Compound & Space group & System & Method & Remark & Result \\
\hline
baddeleyite-type HfO₂ & - & Ta at the Hf position, net spin 1 μB at charge 0 and 2 μB at charge -1 & DD-r²SCAN & from an extrapolated curve; such barriers missed their lab check, and real ones can be far lower & classical capture barrier from the configuration-coordinate curves (electron capture at charge 0) 0.01 eV \\
HCl-induced splitting of Si(OSiH₃)₂F-OSiH₃ (SiO₂ model cluster) at its Si–O bond under aqueous conditions & - & 3 further explicit waters, etchant at 1 mol/L, its parts already together, associative path & r²SCAN-D4/SMD//B3LYP-D4 & this method missed its lab check; in ωB97M-V/SMD it lies below a neighboring minimum, so is no barrier from that side & Gibbs energy of the first transition state relative to the separated reactants (Si-Cl forms, 25 °C) 77.8 kJ/mol \\
180° wall between polar domains on the (101̄0) plane of wurtzite Al₀.₇₅₀In₀.₂₅₀N & - & the zigzag inversion boundary IDB*, one random arrangement of 216 sites & PBEsol on r²SCAN+rVV10 geometries & not checked against measurements & wall energy 233 mJ/m²; mean barrier for the wall to move one step, held flat 513 mJ/m² \\
clean Si(001)-(2×1) surface & - & band of the antisymmetric Si-H stretch of SiH2 bonded to Si (mixed with the Si-H stretch of SiH2 bonded to Ge and Si; one mode per cell) at the reacting site after the step Si2H6(g) → Si2H5* + H* (at the two atoms of one dimer (bare Si and bare Ge)), 2.4 nm² cell & DFT (PBEsol) & the product may have lower forms & mean length of the stretching bonds 1.502 Å \\
CH₂NCH on Si-terminated CoSi₂(111) & - & - & rev-vdW-DF2 & - & net Bader charge on the adsorbate -1.25 e; work function change on adsorption (one adsorbate per 1.12 nm²) -0.64 eV; highest harmonic wavenumber of the adsorbate 3010 cm-1 \\
aq. reaction producing SiH(OH)(GeH₃)₂ + H₂ from H₂O + SiH₂(GeH₃)₂ & - & undissociated molecules at 1 mol/L in pure water, no explicit solvent & PBE0-D3(BJ)/SMD//B3LYP-D4 & checked against only a few measurements & Gibbs energy of reaction at 25 °C -37.1 kJ/mol \\
amorphous indium gallium zinc oxide with an atomic ratio of In:Ga:Zn = 2:2:1 & - & Zn atom (neighbours O at 1.88, 2.01 and 2.14 Å; H at 1.61 Å; nearest metal In at 3.27 Å; 1.61 Å from the defect) at interstitial H (charge -1; as H on metal; nearest metals Zn at 1.6 Å, In at 2.1 Å, Ga at 2.7 Å, In at 2.8 Å and In at 3.3 Å) & LAK on r²SCAN geometries & such values missed their lab check; a learned potential made the glass; usually not the lowest form at this charge; includes a lasting rearrangement of the glass & quadrupole coupling C_Q of ⁶⁷Zn -27.2 MHz; field-gradient asymmetry η 0.68 \\
the gas-phase ion-pair formation e⁻ + SH(NMe2) → S(NMe2)⁺ + H⁻ + e⁻ & - & - & r²SCAN-D4//ωB97X-D3(BJ) & not checked against measurements & thermochemical threshold energy at 0 K 9.91 eV \\
BaTiO₃ crystallized in a perovskite lattice & - & (001) film at +2% biaxial strain, space group Amm2 & r²SCAN+rVV10 & not checked against measurements & strain energy relative to the stress-free cell 17.1 meV per formula unit; mean in-plane stress (positive if tensile) 2.3 GPa \\
gas-phase dissociative electron attachment e⁻ + LaCp → La + Cp⁻ & - & - & r²SCAN-D4//ωB97X-D3(BJ) & not checked against measurements; a ground state's spin is unsure; an atom's spin-orbit lowering may be too small & thermochemical threshold energy at 0 K 2.29 eV \\
zinc blende InP & - & Sr at the In position & r²SCAN+rVV10 & - & unpaired electrons (charge +1) 0.0; unpaired electrons (charge 0) 1; unpaired electrons (charge -1) 0.0 \\
CH₃C(CH₂)CH₃* → CH₃C(CH₂)CH₂* + H* on Ru(101̄5) & - & - & optB88-vdW//rev-vdW-DF2 & the same calculation in rev-vdW-DF2 missed its lab check & activation barrier from the adsorbed reactant 0.19 eV; energy of the transition state relative to the gas-phase reactant -1.58 eV \\
V_O+2H complex in a-InZnO (In:Zn = 2:1) & - & mean over sites & HISS & a learned potential made the glass; not checked against measurements & transition level below conduction band (+2/0) -0.66 eV; transition level below conduction band (+2/0, after any downhill hop at each charge) -0.62 eV \\
ZrRhGa & P6̄2m & r2SCAN structure & LAK & - & product ρλ of resistivity and mean free path (constant mean free path, along a) 27.1 ×10⁻¹⁶ Ω m²; product ρλ of resistivity and mean free path (constant mean free path, along c) 10.8 ×10⁻¹⁶ Ω m²; product ρλ of resistivity and mean free path (constant mean free path, from the conductivity's mean over directions) 18.1 ×10⁻¹⁶ Ω m² \\
cubic Ti₂C & - & r2SCAN structure & DFT (PBEsol) & - & ballistic conductance per area (across the (001) plane) 0.316 ×10¹⁵ S/m²; ballistic conductance per area (across the (110) plane) 0.328 ×10¹⁵ S/m²; ballistic conductance per area (across the (111) plane) 0.343 ×10¹⁵ S/m² \\
amorphous Al₂O₃ with 7.2 OH per 100 Å² of surface & - & reaction O-H* + Mo(NtBu)2(NMe2)2 → O-Mo(NtBu)2(NMe2)* + HNMe2 (Mo(NtBu)2(NMe2)2 = bis(tert-butylimido)bis(dimethylamido)molybdenum) at a full inhibitor layer of (dimethylamino)trimethylsilane (bound by SiMe3(NMe2) + H* → SiC3H9* + C2H7N; 2.7 per nm²), less one molecule per cell,, 1.11 nm² cell & HSE06-D3(BJ)//r²SCAN+rVV10 & not checked against measurements; from a constrained structure, not a true saddle; one patch of a glass that a learned potential made; the slab has a lower form; the true top may be higher & transition-state energy (relative to the separated reactants) -0.30 eV; shift of the transition-state energy by the inhibitor (inhibited less uninhibited surface, each at its best site) 0.90 eV \\
isolated neutral Sr–Tc atom pair & - & lowest electronic state found, head-on collision, by centre-of-mass energy & scalar-relativistic LDA & not checked against measurements & distance of closest approach (at 1000 eV) 0.654 Å; distance of closest approach (at 3000 eV) 0.4669 Å \\
the gas-phase ion-pair formation e⁻ + CuH(hfac) → Cu(hfac)⁺ + H⁻ + e⁻ & - & hfac: hexafluoroacetylacetonato & PBE0-D3(BJ)//ωB97X-D3(BJ) & not checked against measurements & thermochemical threshold energy at 0 K 9.85 eV \\
gas-phase ion-pair formation e⁻ + WEtF5 → WEtF4⁺ + F⁻ + e⁻ & - & - & r²SCAN-D4//ωB97X-D3(BJ) & not checked against measurements & thermochemical threshold energy at 0 K 9.22 eV \\
diamond-cubic Ge & - & H interstitial, in its lowest form at each charge & r2SCAN meta-GGA & - & lowest principal value of the elastic dipole (positive if it expands the crystal) (charge -1, Fermi level at the valence band top) 1.8 eV; middle principal value of the elastic dipole (positive if it expands the crystal) (charge -1, Fermi level at the valence band top) 2.1 eV; highest principal value of the elastic dipole (positive if it expands the crystal) (charge -1, Fermi level at the valence band top) 2.1 eV \\
Ta & Im-3m & Co migration by the vacancy mechanism, on Ta's site, paired with a vacancy of Ta & optB86b-vdW on r²SCAN geometries & - & magnetic moment of Co (in the lowest state) 0.0 μB \\
acac adsorbed on Cu(111) & - & acac: acetylacetonate & r²SCAN+rVV10//rev-vdW-DF2 & the same calculation in rev-vdW-DF2 missed its lab check & formation energy (against CH4(g), H2O(g) and H2(g)) 5.29 eV \\
the third intermediate in the aqueous cleavage of the Si-N bond of Si(NHSiH3)2(OH)-NHSiH3 (a cluster model of silicon nitride) by HF with H3PO4 & - & 3 further explicit waters, etchant at 1 mol/L, its parts already together, associative path; at this point: adduct & ωB97M-V/SMD//B3LYP-D4 & - & Si-N Wiberg bond order (bond to the leaving group) 0.42; intrinsic atomic orbital charge on the central Si 1.78 e; intrinsic atomic orbital charge on the leaving N -0.92 e; Si-F Wiberg bond order (new bond) 0.49 \\
F-substituted m-ZrO₂(1̄11), initially bare, with 10.5 O per nm² removed and 2 F added for each & - & 1.33 nm² cell & r²SCAN+rVV10 & a rebuilt layer, which a real surface needn't reach & number of broken back bonds in the cell 3 \\
dissociation of adsorbed N₂H₄ into 2 adsorbed NH₂ on Mo(110) at a Cl precoverage of 8.9 nm⁻² & - & 1.12 nm² cell & harmonic transition-state theory on r²SCAN+rVV10//rev-vdW-DF2 & the same calculation in rev-vdW-DF2 missed its lab check on clean surfaces' barriers; the layer rearranges into a higher form than its reference, and a lower one may exist & log10 of the forward rate constant in s⁻¹ (200 °C) 6.7; log10 of the forward rate constant in s⁻¹ (300 °C) 7.9; log10 of the forward rate constant in s⁻¹ (400 °C) 8.8; log10 of the backward rate constant in s⁻¹ (300 °C, per site at unit coverages) -7.5 \\
α-cristobalite SiO2(101) with 4.9 single silanols per nm² & - & etch step (*O)2Si(OH)2 + H2O(g) → (*O)Si(OH)3 + *OH (H2O breaking the Si-O back bond, with a neighbouring group of the surface as the proton's relay; once the site has reacted with 1 H2O), 1.63 nm² cell & transition-state theory on HSE06-D3(BJ)//r²SCAN+rVV10 with a ωB97M-V cluster correction & r2SCAN+rVV10 missed its lab check on barriers; a higher saddle may lie on the way & log10 of the rate of crossing the barrier in s⁻¹ (from the gas at 1 Torr, per free site, 25 °C) -22.3; log10 of the rate of crossing the barrier in s⁻¹ (from the gas at 1 Torr, per free site, 250 °C) -12.4; log10 of the rate of crossing the barrier in s⁻¹ (from the gas at 1 Torr, per free site, 600 °C) -7.0; log10 of the rate constant of crossing the barrier in s⁻¹ (from the adsorbed state, 25 °C) -21.9; log10 of the rate constant of crossing the barrier in s⁻¹ (from the adsorbed state, 250 °C) -7.6; log10 of the rate constant of crossing the barrier in s⁻¹ (from the adsorbed state, 600 °C) -0.1 \\
Sm-doped m-Hf₀.₅Zr₀.₅O₂ (P21/c), 18.8 cat% Sm, with 4.69% compensating O vacancies & - & stress-free, one quasi-random Hf13Zr13Sm6O61 cell & HSE06 hybrid DFT & not checked against measurements & shortest edge of the pseudocubic cell 5.230 Å; middle edge of the pseudocubic cell 5.237 Å; longest edge of the pseudocubic cell 5.367 Å \\
cyclo[C(CH)CHCHCHCH](ads) + O(ads) → cyclo[C(C)CHCHCHCH](ads) + OH(ads) on Ir(211) & - & - & optB88-vdW//rev-vdW-DF2 & not checked against measurements & reaction energy (each species adsorbed separately) -0.13 eV \\
CCCC adsorbed at the (011) face of PtSi with Si termination (axis convention b < a < c) & - & - & optB88-vdW//rev-vdW-DF2 & the same calculation in rev-vdW-DF2 missed its lab check & formation energy (against CH4(g) and H2(g)) 7.66 eV \\
bare Rh(111) & - & etch step ClF3(g) → Cl (on 3 Rh) + 2 F (each on 1 Rh) + F (on 3 Rh) (ClF3 breaking its Cl-F bond), 0.99 nm² cell & rev-vdW-DF2//r²SCAN+rVV10 & not checked against measurements; its electronic state is in doubt; r2SCAN+rVV10's magnetism here may be an artefact & reaction energy (from the separated reactants to the product) -7.25 eV \\
NbOI₂-type NbOBr₂ monolayer & - & at -2% biaxial strain, relaxed from a polar start & DFT-LDA & not checked against measurements; it has no polar well & lattice constant along the metal-oxygen chain axis 3.738 Å; lattice constant along the halogen-bridged axis 6.765 Å; thickness between its outer atomic planes 4.17 Å; metal dimerization (long minus short metal-metal distance across the halogen bridges) 0.890 Å; 2D stress along the metal-oxygen chain axis (positive if tensile) -4.52 N/m; 2D stress along the halogen-bridged axis (positive if tensile) -1.36 N/m \\
non-crystalline In-Zn oxide of metal composition In:Zn = 1:2 & - & O atom (bonded to 2 In and 2 Zn; to 1 In and 3 Zn without the defect; 2.27 Å from the defect) at an O vacancy (charge +2; the missing O was bonded to 4 In; nearest metals In at 2.1 Å, In at 2.2 Å, In at 2.4 Å, In at 2.8 Å and Zn at 3.0 Å) & r2SCAN meta-GGA & such values missed their lab check; a learned potential made the glass; includes a lasting rearrangement of the glass & quadrupole coupling C_Q of ¹⁷O 3.04 MHz; field-gradient asymmetry η 0.23 \\